First-principles data

Calculations on a surface Ga atom (bonded to H and 3 N; 0.2 Å above the adsorbate-free surface's top heavy atom) beside reacted SiH4 (split into SiH3 (on N) and H (on Ga)) on clean GaN(10-10) surface (adsorbed at a surface density of 1.01 × 10¹⁴ per cm²) with r²SCAN ΔSCF on r²SCAN+rVV10 geometries (remark: its lab check passed, but had no case like this; other products may be lower) yield a core-level Ga 2p3/2 binding-energy shift (relative to the substrate's own line) of 0.46 eV, an initial-state part of the Ga 2p3/2 shift (relative to the substrate's own line) of 0.28 eV and a final-state (screening) part of the Ga 2p3/2 shift (relative to the substrate's own line) of 0.18 eV.